Computed values

rev-vdW-DF2 gives adsorbed CH3 on the Al-terminated γ-phase TiAl(110) slab with a preadsorbed F coverage of 17.5 nm⁻² (surface cell area 1.37 nm²) (remark: the surface itself rearranges; the layer rearranges into a lower form than its reference; the layer has a lower arrangement that the search missed; the search may have missed a lower arrangement of the layer; may include a further rebuilding of the surface) a d_min(C–Al), adsorbate C to surface Al of 1.94 angstrom and an internal C-H bond length of the adsorbate of 1.10 angstrom.
hybrid DFT (HSE06) gives Ru at an interstitial site in c-silicon (spin state with total moment 1 μB for defect charge +1 and 2 μB for defect charge 0) (remark: such barriers missed their lab check, and real ones can be far lower) a Marcus barrier for valence-band hole capture by the 0 charge state of 0.06 eV.
binary-encounter-Bethe (BEB) theory on G0W0 levels//ωB97X-D3(BJ) predicts that gaseous PCl (name: phosphorus monochloride) (remark: not checked against measurements) has a total electron impact ionisation cross-section at 10 eV of 0.107 Å², a total electron impact ionisation cross-section at 12 eV of 0.516 Å², a total electron impact ionisation cross-section at 15 eV of 1.50 Å², a total electron impact ionisation cross-section at 20 eV of 3.30 Å², a total electron impact ionisation cross-section at 30 eV of 5.59 Å² and a total electron impact ionisation cross-section at 50 eV of 7.10 Å².
ωB97M-V/SMD//B3LYP-D4 gives breaking of the Si-N bond of SiF2-NH in the cyclic cluster SiF2NH(SiH2NH)3 (Si3N4 model) by the F⁻ anion in aqueous medium (3 additional explicit H₂O, etchant at 1 mol L⁻¹, associative reaction path) (remark: this method missed its lab check) a free energy of the Si–F bond-forming transition state TS3 relative to the isolated reactants at 25 °C of 51.7 kJ/mol, a free energy ΔG of the fourth reaction intermediate referenced to infinitely separated reactants (adduct, 25 °C) of 4.2 kJ/mol, a Gibbs free energy change at 25 °C on going from the separated reactants to transition state 4 (breaking of the Si-N bond) of 18.1 kJ/mol and a Gibbs free energy of the product complex relative to the separated reactants at 25 °C of -32.9 kJ/mol.
rev-vdW-DF2 gives the reaction SiH3N(CH3)2* → SiH2N(CH3)2* + H* on Si-terminated NiSi2(111) precovered with 8.7 Cl per nm² (1.15 nm² cell) (remark: the surface itself rearranges; the layer rearranges into a higher form than its reference, and a lower one may exist) a stretched Si-H bond length in the TS geometry (bond breaking) of 2.15 angstrom, an absolute value of the transition-state imaginary frequency, frozen slab of 853 cm⁻¹, a net QTAIM charge on the adsorbate in the transition state of 0.03 e and a zero-point energy contribution to the forward activation barrier of -0.04 eV.
PBE0-D3(BJ) on r2SCAN+rVV10 geometries gives the reaction Ge-Ge + HF → Ge-F + H-Ge of one molecule with one Ge-Ge bond in GeSe in the amorphous state (at one 2.5 Å bond picked for a low product, with the attacked Ge bonded to 3 Se and 1 Ge, and the leaving Ge to 4 Ge at angles of 82°, 107° and 112° to the bond) (remark: barely checked against measurements; a learned potential made the glass; probably about 0.2 eV too low, to judge by coupled cluster on molecules) an energy of the activated complex relative to the free gas and the bare glass of 1.40 eV and a barrier to reaction from the molecule's energetically most favourable state beside the bond of 1.25 eV.
r2SCAN on HSE06 geometries predicts that a B–B defect pair (B(Si)–B(Si)) in hafnon (hafnium silicate) (charge -1, spin 1/2, about C1 symmetry, nucleus: O with 1 B at 1.50 Å and 2 Hf at 2.08 to 2.22 Å, 2.86 Å from the atom with the most spin) (remark: this charge is never the stable one; in a test radical the isotropic part was over 25% off the all-electron value) has a ¹⁷O isotropic hyperfine coupling constant of -6.59 MHz and a uniaxial hyperfine constant b of the oxygen-17 nucleus (A∥ = a + 2b) of -7.69 MHz.
hybrid DFT (HSE06) predicts that zinc substituting for silicon near the interface of amorphous SiO2 on amorphous InGaZnO4 (4-coordinated site (all O) in amorphous SiO2, 0.5 Å away from interface 2) (remark: one site in one model) has an integrated spin density in charge state 0 of 0.00 Bohr magnetons, a d(Zn–O), shortest bond of the Zn atom, q = 0 of 1.786 angstrom and an IAO-based partial atomic charge on Zn at total charge 0 of 1.52 e.
hybrid DFT (HSE06) predicts that an As vacancy near the interface of pseudomorphic In0.5Ga0.5As on InP(001) (6.6 Å from interface 1 on the In0.5Ga0.5As side, at a site with 2 Ga and 2 In nearest neighbours) (remark: one site in one model; one charge is only metastable; this method missed its lab check; includes rebonding) has an ET,vert(+2→+1) − EV(In0.5Ga0.5As) of 0.16 eV, a lattice relaxation energy following the vertical +2 → +1 transition of 0.71 eV and a mass-weighted atomic displacement on charge capture or emission, ΔQ (+2/+1) of 8.4 amu^½ Å.
HSE06-D3(BJ)//r2SCAN+rVV10 predicts that the etch step (*Ge)Ge(OH)3 + H2O(g) + NH3(g) → *GeH + Ge(OH)4(g) + NH3(g) (H2O breaking the last Ge-Ge back bond, with NH3 as the proton's relay; once the site has reacted with 2 H2O) on slab of Ge(110) whose top-layer atoms are each capped with one H (1.36 nm² surface cell) (remark: not checked against measurements; may include the relief of strain in an etched pit) has a ΔE_rxn with reactants and products at infinite separation of -0.65 eV, an adsorbed product complex energy with respect to the isolated reactants of -1.26 eV and a total desorption energy of the two gaseous products of 0.61 eV.
r2SCAN on HSE06 geometries predicts that Zr on Hf's site next to interstitial O in monoclinic HfO2 (P21/c) (charge -1, spin 1/2, about C1 symmetry, nucleus: O with 2 Hf at 2.04 to 2.14 Å and 1 Zr at 2.06 Å, 2.52 Å from the atom with the most spin) (remark: this charge is never the stable one) has a quadrupolar coupling constant χ of oxygen-17 of 0.80 MHz and a Voronoi atomic spin population ρ of 0.036 electrons.
r2SCAN+rVV10 predicts that a surface Si atom (bonded to 3 Co and Si, and to O of the adsorbate; 0.6 Å above the adsorbate-free surface's top heavy atom) beside intact adsorbed RuO4 on clean Si-Co-Si trilayer-terminated CoSi2(111) (coverage 0.91 × 10¹⁴ cm⁻²) (remark: partly dissociated, with a bond stretched by over 18%; may be in another magnetic state; at best metastable, as a reacted form is lower; a bond of the surface opens) has a min. Si-Co bond distance of 2.31 angstrom, a max. Si-Co bond distance of 2.38 angstrom, an internuclear distance of the silicon-silicon bond of 2.52 angstrom and a Si–O(ads) bond length of 1.61 angstrom.